Calculated properties

| Formula | Case | Functional | Remark | Result |
|---|---|---|---|---|
| amorphous Ga-Zn mixed oxide with a molar Ga-to-Zn ratio of 1:5 | Zn atom (bonded to 4 O; 2.66 Å from the defect) at interstitial H (charge -1; as H on metal; nearest metals Zn at 1.6 Å, Zn at 1.7 Å, Zn at 2.7 Å, Zn at 2.9 Å and Zn at 3.0 Å) | LAK on r2SCAN geometries | such values missed their lab check; a learned potential made the glass; usually not the lowest form at this charge; includes a lasting rearrangement of the glass; the sign means little, as η is near 1 | ⁶⁷Zn NQCC (C_Q) -26.1 MHz |
| amorphous Ga-Zn mixed oxide with a molar Ga-to-Zn ratio of 1:2 | Zn atom (bonded to 4 O; 3.61 Å from the defect) (the higher in coupling of 2 such) at an O vacancy holding two H (charge 0; as two H on metals; the missing O was bonded to 2 Ga and 1 Zn; nearest metals Zn at 1.7 Å, Ga at 2.3 Å, Ga at 2.3 Å, Zn at 3.4 Å and Ga at 3.4 Å) | LAK on r2SCAN geometries | such values missed their lab check; a learned potential made the glass | ⁶⁷Zn NQCC (C_Q) 27.4 MHz |
| amorphous In-Zn mixed oxide with a molar In-to-Zn ratio of 1:5 | Zn atom (bonded to 4 O; 3.12 Å from the defect) at an O vacancy (charge +2; the missing O was bonded to 1 In and 2 Zn; nearest metals In at 2.1 Å, Zn at 2.3 Å, Zn at 2.4 Å, Zn at 3.1 Å and Zn at 3.1 Å) | r²SCAN | such values missed their lab check; a learned potential made the glass | ⁶⁷Zn NQCC (C_Q) -9.9 MHz; EFG asymmetry parameter η 0.87 |
| amorphous In-Zn mixed oxide with a molar In-to-Zn ratio of 1:2 | Zn atom (bonded to 4 O at 1.92 to 2.07 Å) (the lower in coupling of 2 such), defect-free, quenched sample 4 | HSE06 on r2SCAN geometries | such values missed their lab check; a learned potential made the glass | ⁶⁷Zn NQCC (C_Q) -23.4 MHz |
| amorphous In-Zn oxide (In:Zn = 1:3) | Zn atom (bonded to 3 O and 1 H; to 4 O without the defect; 2.14 Å from the defect) at an O vacancy holding one H (charge +1; as H on metal; the missing O was bonded to 4 Zn; nearest metals Zn at 1.9 Å, Zn at 2.0 Å, Zn at 2.1 Å, Zn at 2.7 Å and Zn at 3.4 Å) | r²SCAN | such values missed their lab check; a learned potential made the glass | ⁶⁷Zn NQCC (C_Q) 34.5 MHz; EFG asymmetry parameter η 0.49 |
| amorphous Ga-Zn oxide (Ga:Zn = 5:1) | Zn atom (bonded to 4 O; 3.50 Å from the defect) at interstitial H (charge -1; as H on metal; nearest metals Ga at 1.5 Å, Ga at 2.7 Å, Ga at 2.8 Å, Ga at 3.2 Å and Zn at 3.4 Å) | LAK on r2SCAN geometries | such values missed their lab check; a learned potential made the glass; usually not the lowest form at this charge; the sign means little, as η is near 1 | ⁶⁷Zn NQCC (C_Q) -19.9 MHz |
| amorphous Ga-Zn mixed oxide with a molar Ga-to-Zn ratio of 1:1 | Zn atom (bonded to 4 O; 3.45 Å from the defect) at an O vacancy holding one H (charge +1; as H on metal; the missing O was bonded to 2 Ga and 1 Zn; nearest metals Ga at 1.8 Å, Ga at 2.7 Å, Zn at 3.0 Å, Zn at 3.5 Å and Ga at 3.6 Å) | LAK on r2SCAN geometries | such values missed their lab check; a learned potential made the glass | ⁶⁷Zn NQCC (C_Q) 16.8 MHz |